Calculated properties

When ordered Zr0.75Ti0.25Te2 (R-3m) is calculated with rVV10, the single-crystal elastic constant C44 is 4.16 GPa and the VRH Poisson's ratio is 0.322.
We ran r2SCAN on a neutral Y vacancy in YFe2O4 (C2/m) (28-atom cell) and found that its average outward breathing displacement of the defect's nearest neighbours is 0.209 Å and its maximum host-atom displacement is 0.209 Å.
When the neutral carbon interstitial in ruthenium platinum nickel germanide RuPt4NiGe4 (Amm2) (30-atom supercell) is calculated with PBEsol, the electronic density of states near the Fermi level (within about 0.4 eV) is 0.452 states/eV per atom.
When a (111) slab of pyrite-type O2Rh (slab thickness = 8.3 Å) is calculated with r2SCAN, the average nearest-neighbor distance ⟨dNN⟩ is 1.945 Å, the height difference between the highest and lowest nuclei in the film is 7.472 Å and the minimum nearest-neighbour distance is 1.905 Å.
We ran HSE06 on the (10-10) surface of InBiO2 (P63/mmc) (11.6 Å film) (remark: doubtful: the k-mesh, or the interpolation on it, may be too coarse) and found that its E_vac − EF is 3.76 eV.
When Y4Ni2InSn4 intermetallic (P-1) is calculated with HSE06, the electronic density of states near the Fermi level (within about 0.4 eV) is 0.327 states/eV per atom.
When a cadmium dopant on a titanium site in NiAs-type SeTi (1 out of 18) is calculated with r²SCAN+SOC, the electronic density of states near the Fermi level (within about 0.4 eV) is 0.743 states/eV per atom.
We ran HSE06 on a neutral missing niobium atom in hafnium tantalum niobium nitride Hf3Ta2NbN6 (P3m1) (48-atom supercell) and found that its electronic density of states near the Fermi level (within about 0.4 eV) is 0.183 states/eV per atom.
We ran MACE-MPA-0 (machine-learned potential) on Cd3Mg2Se4Te2Zn (Cm) and found that its bulk modulus is 41 GPa.
We ran PET-OMat-S (machine-learned potential) on HfTa4Ir5 intermetallic (P4/mmm) and found that its wavenumber of the lowest-lying optical phonon at the Brillouin zone centre (negative if imaginary) is 36.25 cm-1.
We ran r²SCAN+D3(BJ)-ATM on a (11-20) slab of yttrium silver sulfide YAgS2 (P3m1) (slab thickness = 8.0 Å) and found that its conduction band minimum below the vacuum level is 2.79 eV.
We ran PET-OMat-S+D3(BJ) (machine-learned potential) on Na2S2SbScSe2 (P2/m) and found that its atomic volume is 22.2 Å3/atom.